Simulation summary

- BaSiSe3 (#12): r2SCAN+rVV10 electron effective mass m* 0.88 m_e
- InBi2Se4 (#166): r2SCAN+rVV10 real dielectric function ε1(633 nm) 8.9, imaginary relative permittivity (2nk) at 633 nm 14
- AlLa3Se6 (#36): DFT-HSE06 theoretical Eg (direct) 2.60 eV, theoretical band gap with SOC 2.58 eV
- YScGe2 (Amm2): DFT-r2SCAN (remark: metallic, and in good metals electrons carry most of the heat) Wiedemann–Franz electronic thermal conductivity at 300 K 26 W/(m·K), B/G 1.50, longitudinal wave speed cL 5.55 km s⁻¹, speed of sound (transverse waves) 3.30 km s⁻¹, mean sound speed 3.65 km s⁻¹, Debye temperature 394 K, minimal lattice thermal conductivity (k_min) 0.89 W/(m·K)
- CdRh2Sr2 (#71): DFT-r2SCAN Rh 4d orbital occupancy per atom 8.9, centre of gravity of the occupied Rh 4d states with respect to the Fermi energy -1.57 eV, Cd 4d orbital occupancy per atom 10, centre of gravity of the occupied Cd 4d states with respect to the Fermi energy -8.74 eV
- SnMn2Te4 (#62): r2SCAN+rVV10 centre of gravity of the occupied Te 5s states with respect to the Fermi energy -11.46 eV, Te 5p orbital occupancy per atom 4.6, centre of gravity of the occupied Te 5p states with respect to the Fermi energy -2.92 eV
- In2Y2Ca (#127): DFT-r2SCAN elastic constant C11 90.6 GPa, elastic constant C12 25.3 GPa, elastic constant C13 44.8 GPa, elastic constant C33 59.0 GPa, elastic constant C44 42.5 GPa, elastic constant C66 43.6 GPa
- AuCu5La6 (#71): DFT-r2SCAN V/N 25 A^3/atom
- C14H12BrNO2 (#7): r2SCAN+rVV10 N 2p orbital occupancy per atom 3.4, VBM-referenced center of mass of the occupied N 2p partial DOS -4.34 eV, Br 4p orbital occupancy per atom 5.0, VBM-referenced center of mass of the occupied Br 4p partial DOS -3.21 eV
- SnCo3La2 (#166): DFT-r2SCAN La-site Vzz 4.75 ×10²¹ V/m², asymmetry parameter of the electric field gradient at La 0.00, magnitude of the La quadrupole coupling constant 23.7 MHz, highest La NQR frequency 5.07 MHz, Co-site Vzz 2.21 ×10²¹ V/m², asymmetry parameter of the electric field gradient at Co 0.84
- RhNaTe2 (#164): DFT-HSE06 theoretical Eg (direct) 1.13 eV, theoretical band gap with SOC 0.48 eV, theoretical min. direct gap (incl. SOC) 1.02 eV
- C26H24N2NiO2S4 (#2): r2SCAN+rVV10 K0 12 GPa
- C3H3NO2S2 (#14): DFT-HSE06 theoretical band gap 3.1 eV
- OsRuAcSi2 (#119): DFT-r2SCAN Os 5d orbital occupancy per atom 7.2, centre of gravity of the occupied Os 5d states with respect to the Fermi energy -2.64 eV, Si 3p orbital occupancy per atom 2.7, centre of gravity of the occupied Si 3p states with respect to the Fermi energy -3.53 eV
- CsScSnI6 (P312): r2SCAN+rVV10 mean Bader charge on cesium atoms 0.84 e, mean Bader charge on scandium atoms 1.81 e, mean Bader charge on tin atoms 1.01 e, mean Bader charge on iodine atoms -0.61 e
- Mo2Co3Rh3 (Amm2): DFT-r2SCAN mean atoms-in-molecules (AIM) basin volume for Mo 13.0 Å³, mean atoms-in-molecules (AIM) basin volume for Co 11.3 Å³, mean atoms-in-molecules (AIM) basin volume for Rh 14.7 Å³
- Ca3P2 (#206): r2SCAN+rVV10 mean atoms-in-molecules (AIM) basin volume for Ca 16.2 Å³, mean atoms-in-molecules (AIM) basin volume for P 50.2 Å³
- Ta3WP6O24 (#146): r2SCAN+U formation enthalpy -2.7 eV per atom
- Li2BaPtCl8 (P-1): r2SCAN+rVV10 electron effective mass m* 1.00 m_e
- Mn5As3O12Cl (#176): r2SCAN+U shifted to the HSE06 gap real part of the refractive index at 589 nm with the electric field perpendicular to c 1.89, refractive index for 589 nm light polarised parallel to the c-axis 1.87
- Cu6YSi2 (#123): DFT-r2SCAN Y 4d orbital occupancy per atom 2.3, centre of gravity of the occupied Y 4d states with respect to the Fermi energy -2.86 eV, Cu 3d orbital occupancy per atom 9.8, centre of gravity of the occupied Cu 3d states with respect to the Fermi energy -3.34 eV, Si 3p orbital occupancy per atom 3.3, centre of gravity of the occupied Si 3p states with respect to the Fermi energy -3.90 eV
- KCuF4 (P21/c): DFT-r2SCAN formation enthalpy -2.2 eV per atom
- Rh2Ni3Co (#12): DFT-r2SCAN mean atoms-in-molecules (AIM) basin volume for Co 10.5 Å³, mean atoms-in-molecules (AIM) basin volume for Ni 10.9 Å³, mean atoms-in-molecules (AIM) basin volume for Rh 14.3 Å³
- TaUKS6 (#149): r2SCAN+rVV10 shear modulus μ 10.1 GPa, Young's modulus E 26.7 GPa, Poisson's ratio ν 0.32, theoretical density 4.40 g/cc, bulk modulus of elasticity 15.1 GPa, universal anisotropic index 5.1